Computed values

According to DFT-r2SCAN, Y3AsS3 [Pm-3m] has a theoretical density of 4.15 g/cm3, an E_compound − E_competing phases of 136 meV atom⁻¹ and a cohesive energy of 5.54 eV atom⁻¹. According to optB86b-vdW, silicon(IV) selenide (SiSe2) [P-3m1, trigonal] has a magnetic moment per atom of 0.0 Bohr magnetons per atom. According to DFT-r2SCAN, FeNi3 [P63/mmc, hexagonal] has a theoretical density of 8.89 g/cm3, an E_compound − E_competing phases of 21 meV atom⁻¹, a cohesive energy of 4.76 eV atom⁻¹ and an electronic density of states at the Fermi level N(E_F) of 0.65 per eV per atom. At the HSE06, as a correction to r²SCAN+rVV10 level, the (0 0 1) facet of NaAcOTe [P4/nmm, tetragonal] shows an ionisation energy (IE) of the most stable crystal face calculated with HSE06 of 3.96 eV and a depth of the HSE06 conduction band minimum below the vacuum level of 0.78 eV. According to DFT-r2SCAN, the (031) surface of Cu4ZnAl [Amm2] has an E_surf of 1.4 J/m2. According to r²SCAN+D4, TeSe2 [P-3m1, trigonal] has a magnetic moment per atom of 0.0 Bohr magnetons per atom. At the DFT-PBEsol level, the (11-21) facet of TaNi2Be [P63/mmc, hexagonal] (spin-restricted) shows an E_surf of 2.9 J/m2. At the r²SCAN+U level, K2MgNiSi2O7 [P312, trigonal] shows a theoretical density of 3.74 g/cm3 and an E_compound − E_competing phases of 21 meV atom⁻¹.